According to PET-OMat-S (machine-learned potential), Ga7P4N3 in R3m has a modulus of rigidity (Hill average) of 56.13 GPa, a VRH-averaged elastic modulus E of 139.8 GPa, a C11 of 165.2 GPa, a C12 of 48.48 GPa, a C13 of 46.39 GPa and a C33 of 214.6 GPa. According to DFT (PBEsol), Ba2AlTaO6 (barium aluminum tantalate) in Fm-3m has a modulus of rigidity (Hill average) of 104.6 GPa, a VRH-averaged elastic modulus E of 261.8 GPa, a C11 of 274.9 GPa, a C12 of 126.0 GPa and a C44 of 131.3 GPa. At the PET-OMat-S (machine-learned potential) level, ordered Cd0.25Zn0.75Se0.5Te0.5 in R3m shows a modulus of rigidity (Hill average) of 19.26 GPa, a VRH-averaged elastic modulus E of 50.35 GPa, a C11 of 71.27 GPa, a C12 of 28.30 GPa, a C13 of 26.75 GPa and a C33 of 86.65 GPa. At the PET-OMAD-S (machine-learned potential) level, ZrSi in Fm-3m shows a modulus of rigidity (Hill average) of 41.15 GPa, a VRH-averaged elastic modulus E of 110.5 GPa, a relative energy vs. the Cmcm polymorph of 286.6 meV per atom, an isotropic Poisson ratio (VRH) of 0.343, a polycrystalline P-wave velocity of 5.751 km s⁻¹ and a polycrystalline transverse sound velocity of 2.809 km s⁻¹. According to PET-OMAD-S (machine-learned potential), Au2AgZn in Cmmm has a modulus of rigidity (Hill average) of 27.26 GPa, a VRH-averaged elastic modulus E of 76.51 GPa, an isotropic Poisson ratio (VRH) of 0.403, a polycrystalline P-wave velocity of 3.392 km s⁻¹, a polycrystalline transverse sound velocity of 1.365 km s⁻¹ and a Debye temperature (elastic) of 182.3 K. According to MACE-MPA-0 (machine-learned potential), Gd5ScTeO12 in P1 has a modulus of rigidity (Hill average) of 59.52 GPa, a VRH-averaged elastic modulus E of 155.3 GPa, a highest Gamma-point phonon wavenumber of the calculated cell of 641.1 cm⁻¹, a mixing energy relative to Gd6TeO12 and Sc6TeO12 in the R-3 structure of 9.859 meV per atom, an isotropic Poisson ratio (VRH) of 0.304 and a polycrystalline P-wave velocity of 5.441 km s⁻¹. According to PET-OMAD-S (machine-learned potential), La2YAlO6 in R-3 has a modulus of rigidity (Hill average) of 55.15 GPa, a VRH-averaged elastic modulus E of 146.2 GPa, a C11 of 215.9 GPa, a C12 of 112.8 GPa, a C13 of 98.72 GPa and a C33 of 205.2 GPa. At the MACE-MPA-0 (machine-learned potential) level, Ti3Mo2WGe2Si in Amm2 shows a modulus of rigidity (Hill average) of 88.53 GPa, a VRH-averaged elastic modulus E of 230.0 GPa, a highest Gamma-point phonon wavenumber of the calculated cell of 478.1 cm⁻¹, a mixing energy relative to Ti3Mo3Ge2Si and Ti3W3Ge2Si in the P-62m structure of -1.024 meV per atom, an isotropic Poisson ratio (VRH) of 0.299 and a polycrystalline P-wave velocity of 6.133 km s⁻¹. According to PET-MAD-S 1.6+D3(BJ) (machine-learned potential), ordered BiSeI0.75Cl0.25 in Cm has a modulus of rigidity (Hill average) of 11.37 GPa, a VRH-averaged elastic modulus E of 28.68 GPa, a highest Gamma-point phonon wavenumber of the calculated cell of 189.5 cm⁻¹, a mixing energy relative to BiSeI and BiSeCl in the P63mc structure of 5.452 meV per atom and an isotropic Poisson ratio (VRH) of 0.261. According to PET-OMAD-S (machine-learned potential), PdTe2 (palladium ditelluride) in Pa-3 has a modulus of rigidity (Hill average) of 20.20 GPa, a VRH-averaged elastic modulus E of 55.95 GPa, a C11 of 113.3 GPa, a C12 of 64.68 GPa, a C44 of 17.84 GPa and an isotropic Poisson ratio (VRH) of 0.385. According to PET-MAD-S 1.6 (machine-learned potential), Sc2Ge in P4/nmm has a modulus of rigidity (Hill average) of 49.37 GPa, a VRH-averaged elastic modulus E of 121.0 GPa, a C11 of 110.3 GPa, a C12 of 47.57 GPa, a C13 of 46.57 GPa and a C33 of 172.1 GPa. According to PET-OMAD-S+D3(BJ) (machine-learned potential), As2SSe2 in R-3m has a modulus of rigidity (Hill average) of 29.77 GPa, a VRH-averaged elastic modulus E of 75.93 GPa, a C11 of 108.4 GPa, a C12 of 36.72 GPa, a C13 of 38.33 GPa and a C33 of 72.05 GPa. At the PET-MAD-S 1.6 (machine-learned potential) level, ordered Rb0.4Li0.6I in C2/m shows a modulus of rigidity (Hill average) of 6.82 GPa, a VRH-averaged elastic modulus E of 17.39 GPa, a highest Gamma-point phonon wavenumber of the calculated cell of 301.6 cm⁻¹, an isotropic Poisson ratio (VRH) of 0.275, a polycrystalline P-wave velocity of 2.409 km s⁻¹ and a polycrystalline transverse sound velocity of 1.343 km s⁻¹. At the Stillinger-Weber (force field) level, ordered Cd0.5Hg0.5S0.25Se0.75 in Pm shows a modulus of rigidity (Hill average) of 26.07 GPa, a VRH-averaged elastic modulus E of 67.59 GPa, a highest Gamma-point phonon wavenumber of the calculated cell of 343.1 cm⁻¹, a mixing energy relative to Cd4SSe3 and Hg4SSe3 in the Pm structure of 0.007 meV per atom, an isotropic Poisson ratio (VRH) of 0.296 and a polycrystalline P-wave velocity of 3.628 km s⁻¹. According to Stillinger-Weber (force field), Zn7S2Se3Te2 in R3m has a modulus of rigidity (Hill average) of 35.32 GPa, a VRH-averaged elastic modulus E of 93.39 GPa, a C11 of 157.2 GPa, a C12 of 73.94 GPa, a C13 of 54.13 GPa and a C33 of 120.8 GPa. According to DFT (PBEsol), CsLiSnBr6 in P312 has a modulus of rigidity (Hill average) of 4.79 GPa, a VRH-averaged elastic modulus E of 12.62 GPa, a C11 of 19.96 GPa, a C12 of 8.48 GPa, a C13 of 7.95 GPa and a C33 of 16.23 GPa. At the MACE-MPA-0 (machine-learned potential) level, SrRuP in P4/nmm shows a modulus of rigidity (Hill average) of 30.82 GPa, a VRH-averaged elastic modulus E of 77.67 GPa, a C11 of 140.9 GPa, a C12 of 57.02 GPa, a C13 of 30.22 GPa and a C33 of 49.09 GPa. At the MACE-MPA-0 (machine-learned potential) level, PbSb2O6 (lead metaantimonate) in C2/m shows a modulus of rigidity (Hill average) of 40.59 GPa, a VRH-averaged elastic modulus E of 105.3 GPa, an isotropic Poisson ratio (VRH) of 0.297, a polycrystalline P-wave velocity of 4.696 km s⁻¹, a polycrystalline transverse sound velocity of 2.525 km s⁻¹ and a Debye temperature (elastic) of 334.2 K. At the DFT (r2SCAN) level, tetragonal zirconium oxide (at 15 GPa) shows a modulus of rigidity (Hill average) of 112.1 GPa, a VRH-averaged elastic modulus E of 294.3 GPa, a C11 of 467.6 GPa, a C12 of 285.0 GPa and a C13 of 113.5 GPa. Measurements on ZrO2 (baddeleyite, P21/c) at ambient pressure find a shear modulus of 97 GPa. Measurements on ZrO2 (tetragonal, P42/nmc) at ambient pressure find a Young's modulus of 210 GPa (ceramic, approximate value, Y2O3-stabilised). At the PET-OMAD-S (machine-learned potential) level, Ni2PtTe6 in R-3 shows a modulus of rigidity (Hill average) of 19.39 GPa, a VRH-averaged elastic modulus E of 52.55 GPa, a highest Gamma-point phonon wavenumber of the calculated cell of 224.0 cm⁻¹, a mixing energy relative to PtTe2 and NiTe2 in the P-3m1 structure of 7.145 meV per atom, an isotropic Poisson ratio (VRH) of 0.355 and a polycrystalline P-wave velocity of 3.139 km s⁻¹. At the DFT (PBEsol) level, In6PSb5 in P3m1 shows a modulus of rigidity (Hill average) of 20.70 GPa, a VRH-averaged elastic modulus E of 53.78 GPa, a C11 of 73.88 GPa, a C12 of 33.76 GPa, a C13 of 24.28 GPa and a C33 of 89.46 GPa. According to PET-OMat-S (machine-learned potential), TiAuGa in F-43m has a modulus of rigidity (Hill average) of 50.23 GPa, a VRH-averaged elastic modulus E of 131.8 GPa, a C11 of 159.6 GPa, a C12 of 94.86 GPa, a C44 of 67.48 GPa and an isotropic Poisson ratio (VRH) of 0.311. At the SevenNet-l3i5 (machine-learned potential) level, HfZrTiMnAl3 in P3m1 shows a modulus of rigidity (Hill average) of 46.16 GPa, a VRH-averaged elastic modulus E of 122.3 GPa, a highest Gamma-point phonon wavenumber of the calculated cell of 522.1 cm⁻¹, an isotropic Poisson ratio (VRH) of 0.325, a polycrystalline P-wave velocity of 5.377 km s⁻¹ and a polycrystalline transverse sound velocity of 2.739 km s⁻¹. At the PET-OMat-S (machine-learned potential) level, NbPdGa in P-6m2 shows a modulus of rigidity (Hill average) of 71.44 GPa, a VRH-averaged elastic modulus E of 187.1 GPa, a C11 of 273.2 GPa, a C12 of 133.2 GPa, a C13 of 108.0 GPa and a C33 of 237.2 GPa.